Simulation summary

Task: estimate the r²SCAN result for the (001) facet of Co-Cu compound Co8Cu (space group I4/mmm) (5.2-Å-thick slab).
Answer: net spin moment 1.67 μ_B/atom

Q: What does r²SCAN give for the scandium telluride Sc3Te4 (space group C2/m)?
A: The density of states N(E) averaged over approximately EF ± 0.2 eV is 0.499 states/eV per atom.

Q: What does HSE06+D3(BJ) give for the vanadium tin platinum sulfide VSn2PtS8 (space group Cm)?
A: The net spin moment is 0.08 μ_B/atom.

Q: What does HSE give for the (10-10) facet of Sc-Pt-Zn compound ScPt2Zn (space group P6_3/mmc) (11.1-Å-thick slab)?
A: The calculated E_gap is 0.00 eV.

Task: estimate the GGA-PBEsol result for Cu substituting for Co (14-fold site) in Hf2ZrCo3 (space group P4/mmm) (1 in 12).
Answer: density of states N(E) averaged over approximately EF ± 0.4 eV 0.944 states/eV per atom, spin polarization near the Fermi level -3.25 %, total spin magnetic moment of the cell 6.311 Bohr magnetons and largest atomic spin magnetic moment 0.832 Bohr magnetons

Task: estimate the r²SCAN+rVV10 result for the manganese zirconium tungsten oxide Mn2ZrWO8 (space group Cmmm) (remark: not the ground state).
Answer: cell volume per atom 11.4 Å^3/atom

Task: estimate the PET-OMat-S (machine-learned potential) result for the Mg-Hf-Pt-Zn compound MgHf2Pt4Zn (space group R-3m) (remark: without LO-TO splitting).
Answer: highest Γ-point phonon frequency 280 cm⁻¹

Q: What does r²SCAN give for Sc3O (space group P6322)?
A: The formation energy from the elements is -1.58 eV atom⁻¹.